Computed values

At the DFT (r2SCAN) level, tetragonal molybdenum gallium germanide Mo4GaGe (space group P4/mmm) shows a bulk resistivity × MFP, c direction of 10.32 10⁻¹⁶ Ω m². According to optB88-vdW, rhombohedral Ir-Ni-Au compound Ir2NiAu2 (space group R-3m) (remark: doubtful: it includes the strain energy of another functional's geometry) has an enthalpy of formation of 0.20 eV per atom. According to PBEsol+DMFT, rhombohedral sodium rhodium oxide NaRhO2 (space group R3m) has a maximum long-time d-shell magnetic moment in the paramagnetic phase of 0.023 μ_B and a largest unscreened (instantaneous) d-shell local moment of 0.990 μ_B. At the hybrid DFT (HSE06) level, zinc silicate phase III (+0.5% (010) biaxial strain) shows a calculated smallest direct gap of 4.704 eV. Experimentally, unstrained Zn2SiO4 (willemite, R-3) has a band gap of 5.4 eV. At the WC level, rhombohedral In2Al5As4Bi3 (space group R3m) (under uniaxial strain of +0.8% in the [1-100] direction) shows a calculated band gap of 0.00 eV. At the hybrid DFT (HSE06) level, rhombohedral Al7NP3As3 (space group R3m) shows a calculated band gap of 0.97 eV. At the DFT-LDA level, half-Heusler TiCoSb (space group F-43m) (+1.6% biaxial strain in the (001) plane) shows a volume per atom of 16.3 A^3/atom. At the DFT (PBEsol) level, monoclinic ordered Cd0.5Hg0.25Zn0.25Se (space group Cm) (+1.6% (001) biaxial strain) shows a volume per atom of 27.1 A^3/atom.